With MACE-MPA-0 (machine-learned potential), we obtain for neutral antisite Sb on the P sublattice in GaIn₅P₄Sb₂ (#21) (24-atom supercell, referenced to the pure elements) a formation energy E_f of 0.36 eV.
Calculations on Li incorporated on the Pd sublattice in Sn₂Cu₂Pd (#187) (on 1 of 6 sublattice sites) with GGA-PBEsol yield a mean density of states in a window of roughly ±0.4 eV centred on EF of 0.325 states/eV per atom.
Calculations on Ga₂SbS₄(100) surface (#87) (t_film = 3.6 Å) with rMS-RPBEl yield an electron work function of 5.74 eV.
Calculations on ScY₂Mg(110) surface (#123) (t_film = 9.9 Å) with GGA-PBEsol yield a surface energy per unit area of 1.06 J m-2.
With HISS+SOC, we obtain for BiSnAu₂(100) surface (#59) (t_film = 11.0 Å) a theoretical band-gap energy of 0.00 eV.
With PET-MAD-S 1.6 (machine-learned potential), we obtain for Pb substituting for Al (site 1 of 3) in Ag4Al3 (I4mm) (1 in 15) a substitution energy of 0.99 eV.
Calculations on Zn₂Ni₃Mn (#164) with HSE12 yield a magnetic moment of 0.96 μB/atom.
With r2SCAN+rVV10, we obtain for Sn₃S₃Se₂Te (#8) (remark: doubtful: it includes the strain energy of another functional's geometry) a ΔHf of -0.43 eV atom⁻¹.
With SCAN+rVV10, we obtain for AgPtLa₂Mg₄(110) surface (#38) (t_film = 3.9 Å) a mean density of states in a window of roughly ±0.2 eV centred on EF of 0.852 states/eV per atom.
With r²SCAN, we obtain for Cs₂SiH₆(110) surface (#225) (t_film = 5.9 Å) an ionization potential of 4.36 eV.
Calculations on neutral antisite Ir on the Al sublattice (site 1 of 2) in Al₂Ir₂Fe₂TiZr (#115) (supercell of 32 atoms) with r2SCAN+rVV10 (remark: doubtful: the moment doesn't fit the electron count, so bands are partly filled on this k-mesh) yield a net magnetic moment of the simulation cell (spin only) of 2.979 μ_B and a largest local magnetic moment (spin contribution) of 1.650 μ_B.
With revTPSS, we obtain for a neutral Rh vacancy defect in PtRhFe₄ (#216) (24-atom supercell, referenced to the pure elements) (remark: doubtful: it includes the strain energy of another functional's geometry) a formation energy E_f of 3.07 eV.
Calculations on Si substituting for Al (12-fold site) in CoAl4 (I4/mmm) (1 in 36) with PET-OMat-S (machine-learned potential) yield a substitution energy of 0.34 eV.
With MACE-MPA-0 (machine-learned potential), we obtain for a neutral He interstitial in LaAg2O4 (I41/a) (28-atom cell, from the pure elements) a formation energy E_f of 0.78 eV.
Calculations on SnTe₃(100) surface (#129) (t_film = 6.6 Å) with r2SCAN+SOC yield an electron work function of 4.38 eV.
With GGA-PBEsol, we obtain for In₅AgAu₃ (#119) a cell volume per atom of 22.6 A^3/atom.
With LDA, we obtain for Cl incorporated on the Te sublattice in 1T-SiTe₂ (#164) (on 1 of 18 sublattice sites) (remark: doubtful: it includes the strain energy of another functional's geometry) a substitution energy of -1.61 eV.
With optB86b-vdW, we obtain for neutral antisite Te on the Ge sublattice in PdGeTe (#198) (supercell of 24 atoms) a mean density of states in a window of roughly ±0.4 eV centred on EF of 0.353 states/eV per atom.
With GGA-PBEsol, we obtain for Cd3Hg2S4Se (I-4m2) a B0 of 59 GPa.
Calculations on Bi incorporated on the Sn sublattice in SnCu₇ (#225) (on 1 of 4 sublattice sites) with r2SCAN-L yield a mean density of states in a window of roughly ±0.4 eV centred on EF of 0.304 states/eV per atom.
With rVV10, we obtain for S incorporated on the I sublattice (site 2 of 3) in SnI₂ (#12) (on 1 of 18 sublattice sites) a lattice parameter along the a axis of 14.19 Å, a unit-cell parameter b of 4.479 Å, a lattice constant c of 10.83 Å, a mean distance between the dopant and its 2 nearest neighbours of 2.583 Å and a relative change in mean atomic volume of -3.186 %.
Calculations on a neutral In-on-Ag antisite (site 3 of 8) in AuAg8In3 (P3m1) (48-atom cell, from the pure elements) with r²SCAN yield a formation energy E_f of -0.33 eV.
Calculations on Ni₅Ir(101̄0) surface (#189) (t_film = 11.3 Å) with r²SCAN yield a magnetic moment of 0.78 μB/atom.
With HSE, we obtain for Zn incorporated on the Pt sublattice in PtIr₂ (#63) (on 1 of 12 sublattice sites) a substitution energy of -0.86 eV.
With r2SCAN+SOC, we obtain for Br incorporated on the Po sublattice in CuRa₂PoO₆ (#225) (on 1 of 4 sublattice sites) (remark: doubtful: it includes the strain energy of another functional's geometry) a substitution energy of 3.45 eV.
With r2SCAN+D4, we obtain for a neutral Se vacancy (site 7 of 7) in In8Se7S (P3m1) (48-atom cell, from the pure elements) (remark: doubtful: it includes the strain energy of another functional's geometry) a formation energy E_f of 2.62 eV.
With GGA-PBEsol, we obtain for Au substituting for Ni in Pd2Ni2GeSi (P4mm) (1 in 8) a substitution energy of 1.77 eV.
Calculations on a neutral Zr vacancy defect in Ti₂ZrO₆ (#5) (supercell of 36 atoms) with GGA-PBEsol yield a net magnetic moment of the simulation cell (spin only) of 2 μ_B and a largest local magnetic moment (spin contribution) of 0.391 μ_B.
Calculations on LiMgLa2Rh2Si4 (C222) with GGA-PBEsol (remark: doubtful: it relaxed to a cell whose proportions differ from the given one's by over 8%) yield a ΔHf of -0.75 eV atom⁻¹.
With HSE, we obtain for Ga₂Nb₂Hf(100) surface (#127) (t_film = 17.5 Å) a theoretical band-gap energy of 0.00 eV.
With r2SCAN+rVV10, we obtain for F incorporated on the O sublattice (next to 4 Sn) in a sheet of CuSn₃O₄ (on 1 of 16 sublattice sites) (remark: doubtful: it includes the strain energy of another functional's geometry) a substitution energy of -1.04 eV.
With BEEF-vdW, we obtain for VAlO₄(001) surface (#12) (t_film = 18.1 Å) (remark: doubtful: it includes the strain energy of another functional's geometry) a surface energy per unit area of 0.36 J m-2.